Calculated properties

| Formula | Symmetry | Case | Theory | Remark | Highest-frequency Γ mode without LO–TO splitting [cm-1] |
|---|---|---|---|---|---|
| GeTiZn | P$\bar{6}$m2 | - | PBEsol | without LO-TO splitting | 248 |
| B$_{2}$LuRu$_{2}$ | I4/mmm | - | PBEsol | without LO-TO splitting | 569 |
| AlRh$_{2}$Si$_{2}$ | P$\bar{3}$m1 | - | MACE-MPA-0 (machine-learned potential) | without LO-TO splitting | 346 |
| ReVS₃Se | P3m1 | - | rVV10 | without LO-TO splitting | 404 |
| monoclinic Bi$_{2}$O$_{3}$ | - | - | r2SCAN | without LO-TO splitting | 543 |
| MgNb2Rh3 | P4/mmm | - | r2SCAN | without LO-TO splitting | 296 |
| CsZnBiF6 | P312 | - | PBEsol | without LO-TO splitting | 427 |
| N$_{2}$SeZr$_{2}$ | P6$_{3}$/mmc | +0.5% biaxial strain in the (0001) plane | r2SCAN | without LO-TO splitting | 651 |
| Sc2IrGa | Fm-3m | - | PBEsol | without LO-TO splitting | 253 |
| GaMn$_{2}$Re | Fm$\bar{3}$m | - | HSE12 | doubtful: the cells may be in different spin or electronic states, so their differences needn't come from the stated change; without LO-TO splitting | 342 |
| Al$_{2}$Ga$_{2}$N$_{3}$P | P3m1 | -0.8% biaxial strain in the (0001) plane | PET-OMat-S (machine-learned potential) | without LO-TO splitting | 712 |
| BeCu2SnS4 | I-42m | - | PET-OMAD-S (machine-learned potential) | without LO-TO splitting | 558 |
| CRu$_{3}$Sc | Pm$\bar{3}$m | - | r2SCAN | without LO-TO splitting | 520 |
| C$_{2}$GeSi$_{5}$ | Pmm2 | +1.2% uniaxial strain along [100] | GFN1-xTB (tight binding) | without LO-TO splitting | 547 |
| LuFCl2 | C2/c | - | PBEsol | without LO-TO splitting | 479 |
| Hf2Si2SeS | P4mm | on the lattice of Hf2Ge2SeS | PET-OMAD-S (machine-learned potential) | without LO-TO splitting | 303 |